Calculated properties

* Si(100)-(2×1) slab fully F-capped at the dimers, one F per dimer atom, etch step (*Si)2(*SiF)SiF + HF(g) → (*Si)(*SiF)SiF2 + *SiH (HF breaking the Si-Si back bond), simulation cell with a 1.18 nm² cross-section parallel to the surface: transition-state theory on RPBE//r2SCAN+rVV10 (remark: r2SCAN+rVV10 missed its lab check on barriers) log10 of the rate of crossing the barrier in s⁻¹ (from the gas at 1 Torr, per free site, 25 °C) -22.1, log10 of the rate of crossing the barrier in s⁻¹ (from the gas at 1 Torr, per free site, 250 °C) -11.3, log10 of the rate of crossing the barrier in s⁻¹ (from the gas at 1 Torr, per free site, 600 °C) -5.5
* a-SiO2, surface OH number density = 4.1 per nm², etch step (*O)3Si(OH) + HF(g) → (*O)2SiF(OH) + *OH (HF breaking the Si-O back bond), one Si at the site coordinated before the step to O at 1.59, 1.61, 1.64 and 1.65 Å, 1.45 nm² simulation cell: transition-state theory on r2SCAN+rVV10 (remark: this method missed its lab check on barriers; a higher saddle may lie on the way; one patch of a glass that a learned potential made; one site of one small amorphous model; the surface is metastable, as it has a lower form) log10 of the rate of crossing the barrier in s⁻¹ (from the gas at 1 Torr, per free site, 250 °C) -3.7, log10 of the rate of crossing the barrier in s⁻¹ (from the gas at 1 Torr, per free site, 600 °C) -1.3, log10 of the rate constant of crossing the barrier in s⁻¹ (from the adsorbed state, 25 °C) -9.6, log10 of the rate constant of crossing the barrier in s⁻¹ (from the adsorbed state, 250 °C) 0.0, log10 of the rate constant of crossing the barrier in s⁻¹ (from the adsorbed state, 600 °C) 5.1